Simulation summary

Within transition-state theory on HSE06-D3(BJ)//r²SCAN+rVV10, the etch step (*N)2(*NH)Si(OH) + HF(g) → (*N)2SiF(OH)···*NH2 (HF adding across the Si-N back bond (to *NH), with a neighbouring group of the surface as the proton's relay) on (0001) surface of β-Si₃N₄ terminated by OH (6.0 nm⁻²) and NH (6.0 nm⁻²) (cell area 1.50 nm²) (remark: r2SCAN+rVV10 missed its lab check on barriers; the surface is metastable, as it has a lower form) is found to have a log10 reaction rate (s⁻¹ per free site, from gas, 1 Torr, 25 °C) of -10.9, a log10 reaction rate (s⁻¹ per free site, from gas, 1 Torr, 250 °C) of -5.3, a log10 reaction rate (s⁻¹ per free site, from gas, 1 Torr, 600 °C) of -2.3, a log₁₀ of the surface reaction rate constant k (s⁻¹) from the adsorbed state at 25 °C of -8.5, a log₁₀ of the surface reaction rate constant k (s⁻¹) from the adsorbed state at 250 °C of 0.5 and a log₁₀ of the surface reaction rate constant k (s⁻¹) from the adsorbed state at 600 °C of 5.2.
a two-atom system of uncharged Ga and Ba in free space (state: lowest found, energy reference: free atoms) was studied in scalar-relativistic ωB97M-V (remark: not checked against measurements), where its interaction energy ΔE_int at 0.3 Å equals 10168.4 eV, its interaction energy ΔE_int at 0.35 Å equals 6879.7 eV, its interaction energy ΔE_int at 0.4 Å equals 4798.7 eV, its interaction energy ΔE_int at 0.45 Å equals 3368.3 eV, its interaction energy ΔE_int at 0.5 Å equals 2432.2 eV and its interaction energy ΔE_int at 0.6 Å equals 1366.9 eV.
Within ωB97M-V//ωB97X-D3(BJ), the gas-phase abstraction Pt(CH3)2(CO)2 + H → Pt(CH2)(CH3)(CO)2 + H2 is found to have a quantum tunnelling correction factor at 100 °C from the Eckart model for the highest transition state of 4.7, a quantum tunnelling correction factor at 200 °C from the Eckart model for the highest transition state of 2.6, a quantum tunnelling correction factor at 300 °C from the Eckart model for the highest transition state of 1.9 and a quantum tunnelling correction factor at 400 °C from the Eckart model for the highest transition state of 1.6.
The etch step (*Ge)GeCl3 → *GeCl + GeCl2(g) (GeCl2 leaving; once the site has reacted with 2 HCl) on Ge(100)-(2×1) passivated with one Cl per dimer atom (two per dimer) (1.28 nm² supercell) was studied in HSE06-D3(BJ)//r²SCAN+rVV10 (remark: r2SCAN+rVV10 missed its lab check on barriers; includes the strain of a crowded layer), where its activation energy barrier equals 1.06 eV and its Ea,rev (from the adsorbed products) equals 0.87 eV.
An In atom (neighbours O at 2.04, 2.15, 2.17, 2.21 and 2.26 Å; nearest metal In at 3.07 Å; 4.82 Å from the defect) at an O vacancy (charge +1; the missing O was bonded to 1 In and 2 Ga; nearest metals Ga at 1.7 Å, In at 1.8 Å, Ga at 2.5 Å, Zn at 3.4 Å and In at 3.4 Å) in InGaZnO₄ (amorphous, low density, 5.53 g/cm³) was studied in LAK on r²SCAN geometries (remark: not checked against measurements; a learned potential made the glass; the isotropic part lacks core polarization; this form is never the stable one in HSE06), where its isotropic hyperfine constant A_iso of ¹¹⁵In equals 119 MHz, its ¹¹⁵In hyperfine coupling tensor principal component (smallest in magnitude) equals 115 MHz, its ¹¹⁵In A-tensor principal value (middle by absolute value) equals 115 MHz and its largest-magnitude eigenvalue of the In-115 hyperfine matrix equals 128 MHz.
Within optB88-vdW//r²SCAN+rVV10, an inhibitor layer of trichloro(propyl)silane (bound by Si(nPr)Cl3 → SiC3H7Cl2* + Cl*) on bare TiN(100) (1.78 nm² cell) (remark: r2SCAN+rVV10 missed its lab check on layers' densities and losses; its electronic state is in doubt) is found to have a coverage at saturation, defined by site exhaustion or by further molecules gaining over 0.6 eV less than the first of 1.7 molecules per nm².
Within rev-vdW-DF2 on r²SCAN+rVV10 geometries, one Cu adatom on unsupported graphene with a tri-vacancy (remark: the same calculation in r2SCAN+rVV10 missed its lab check) is found to have a depth of the deepest binding site below the free-atom energy (positive if bound) of 4.91 eV and a ΔE_min (ref. adatom on pristine sheet) of -4.53 eV.
Within LAK on r²SCAN geometries, GaN (hexagonal, P63mc) with 6.25% Ge occupancy on the Ga site (2.7×10²¹ cm⁻³) (periodic neutral impurities, r2SCAN lattice of the undoped host, spin-orbit coupling neglected) (remark: not checked against measurements) is found to have a cell volume times rms matrix element of the dopant potential between conduction states separated by 0.61 Å⁻¹ and lying 1.21 eV from the band edge of 83 eV Å³.
CF3COOH adsorbed on Si(111), with one H on each top Si atom (coverage 0.87 per nm², intact) was studied in r²SCAN+rVV10 (remark: at best metastable, as a reacted form is lower in r2SCAN+rVV10), where its net Bader charge of the adsorbate equals -0.04 e and its shift in the local vacuum level above the surface upon adsorption equals 0.36 eV.
Si-O bond breaking by H2O, with assistance from H₃PO₄, in the water-solvated SiF₃-OSi(OH)₃ cluster model of SiO₂ (associative pathway, 3 additional explicit waters, etchant concentration 1 mol/L) was studied in LC-ωPBE-D3(BJ)/SMD//B3LYP-D4 (remark: this method missed its lab check; no saddle was found, so a constrained structure stands in for it), where its Gibbs free energy change at 25 °C from the separated reactants to transition state 1 (Si-O bond-forming step) equals 19.7 kJ mol⁻¹.
Within r²SCAN, NiAl [Pm-3m] (in compression along [110], other stresses relaxed) is found to have an ε_trans along [001] at ε_axial = −0.8% of 0.6 %, an ε_trans along [001] at ε_axial = −2% of 1.6 %, an ε_trans along [001] at ε_axial = −4% of 3.8 %, an ε_trans along [001] at ε_axial = −6% of 6.1 %, an ε_trans along [001] at ε_axial = −8% of 8.8 % and an ε_trans along [001] at ε_axial = −10% of 11.7 %.
Within r²SCAN, an O atom (bonded to 2 In and 2 Zn; 3.92 Å from the defect) at interstitial H (charge +1; as a hydroxyl; nearest metals Zn at 2.2 Å, Zn at 2.5 Å, In at 2.6 Å, In at 2.7 Å and Ga at 2.9 Å) in amorphous 5:1:6 indium-gallium-zinc oxide (remark: such values missed their lab check; a learned potential made the glass) is found to have an electric quadrupole coupling constant C_Q of the O-17 nucleus of -2.09 MHz and an asymmetry parameter of the nuclear quadrupole interaction of 0.87.